Ba₂Cu₄SnGe₃ [P-4m2, No. 115] by r2SCAN meta-GGA → density of states within about 0.4 eV of the Fermi level 0.478 states/eV per atom